DFT results

With r2SCAN meta-GGA, we obtain for TiFe [Pm-3m] (+3.6% biaxial strain in the (001) plane) a lowest optical phonon frequency at Γ (imaginary shown as negative) of 226.7 cm^-1.